Calculated properties

According to PBEsol, the (010) surface plane of MnGa2O4 (manganese gallate) [C2/m] (6.0 Å slab) (remark: not the ground state) has a net magnetization of 0.71 μ_B/atom.
At the PBEsol level, a neutral silicon vacancy in ScCu2Si2 [I4/mmm] (25-atom supercell) shows a density of states N(E) averaged over approximately EF ± 0.4 eV of 0.343 states/eV per atom.
At the HSE06 level, the (010) surface plane of Pt7Cu4 [P-1] (4.6 Å slab) shows a density of states N(E) averaged over approximately EF ± 0.2 eV of 0.654 states/eV per atom.
According to r2SCAN, a (100) film of CsAgBr2 (about 10 Å thick, with Cu for the outermost Ag) has an ionization potential (IP) of 4.81 eV.
According to PBEsol, the (010) surface plane of Lu2Si2O7 (lutetium pyrosilicate) [P21/c] (15.9 Å slab) has a CBM depth below vacuum of 2.73 eV.
At the PBEsol level, the (010) surface plane of Ti5V3C2N2 [Cm] (6.8 Å slab) (remark: doubtful: differences from other cells or methods may come from unequal k-meshes, smearings or other settings) shows a max. atomic spin moment ms of 0.535 Bohr magnetons.
According to BLYP, a molybdenum-for-tantalum substitution in TaNb2Al [P4/mmm] (substituted fraction x = 1/8) has a density of states N(E) averaged over approximately EF ± 0.4 eV of 0.736 states/eV per atom.
At the r2SCAN level, the (11-20) surface plane of Hf4C3 [R-3m] (6.5 Å slab) shows a density of states N(E) averaged over approximately EF ± 0.2 eV of 0.473 states/eV per atom.
At the r2SCAN level, the (10-10) surface plane of CoV [P63/mmc] (12.2 Å slab) (remark: doubtful) shows a calculated energy band gap of 0.00 eV.
According to HSE06, Ti substituting for Zr (14-fold site) in Zr3AlN [Cmcm] (1 in 18) has a substitution energy E_sub of 0.44 eV.
According to MACE-MPA-0 (machine-learned potential), the (110) surface plane of HfNbMn2 [P4/mmm] (6.5 Å slab) has a surface energy γ of 2.00 J/m².
According to r2SCAN, an iron-for-hafnium substitution in OII-hafnia (substituted fraction x = 1/8) (remark: doubtful: two programs disagree under PBEsol) has a substitution energy E_sub of 8.29 eV.
According to r2SCAN, neutral antisite niobium on the scandium sublattice in ScNb2Si2 [P4/mbm] (30-site supercell, all Δμ = 0 relative to the elemental phases) has an E_form of 0.15 eV.
At the r²SCAN+D4 level, Ga2AlP3 [C2] (remark: doubtful: it includes the strain energy of another functional's geometry) shows a formation enthalpy of -0.59 eV/atom.
According to r²SCAN+SOC, LuIrSn [P-62m] has a density of states N(E) averaged over approximately EF ± 0.2 eV of 0.532 states/eV per atom.
According to LDA, a lutetium-for-scandium substitution in AlB2-type scandium diboride [P6/mmm] (substituted fraction x = 1/18) has a density of states N(E) averaged over approximately EF ± 0.4 eV of 0.307 states/eV per atom.